r2SCAN predicts that CdZn6Se7 (space group R3m) has a volume of 23.5 Å³/atom. r2SCAN gives MgTiCu4In2 (space group P4/mmm) a resistivity at 300 K of 18.2 μΩ cm. r²SCAN+D3(BJ) predicts that AgF2H (space group P63/mmc) (+4.5% shear strain between [1-100] and [0001]) (remark: without LO-TO splitting) has a highest zone-center phonon of 2057 cm-1. MS-PBEl gives TaVPt6 (space group Cmmm) (+2.4% equibiaxial strain in (001)) a magnetic moment of 0.15 μB/atom. DD-r²SCANH predicts that Sr2MgAs2 (space group Cmc2_1) has a calculated band gap of 2.25 eV. AM05 gives Ru3RhSn8 (space group P422) a density of states within about 0.4 eV of the Fermi level of 0.571 states/eV per atom. HISS predicts that Ba2ScHfO6 (space group Fm-3m) has a density of states within about 0.2 eV of the Fermi level of 0.527 states/eV per atom. PBEsol gives V5Mo (space group P-3m1) a lowest optical phonon at the zone centre (negative if imaginary) of 184.8 cm⁻¹. r2SCAN predicts that lanthanum lutetium oxide (LaLuO3) (space group P-6m2) has a lowest optical phonon at the zone centre (negative if imaginary) of 80.51 cm⁻¹, a mean electronic relative permittivity of 3.439, a long-wavelength refractive index (mean over directions) of 1.855 and a birefringence (extraordinary less ordinary index) of 0.240. vdW-DF3-opt2 predicts that Ir2PdAl3 (space group P4/mmm) (cell parameters taken from Ir2PdGa3) has a density of states within about 0.2 eV of the Fermi level of 0.190 states/eV per atom. r2SCAN gives K2Na2OSe (space group P4mm) (+1.6% equibiaxial strain in (100)) (remark: without LO-TO splitting) a highest zone-center phonon of 256 cm-1. optB88-vdW predicts that RuCo2Ni2 (space group C2/m) has a calculated band gap of 0.00 eV.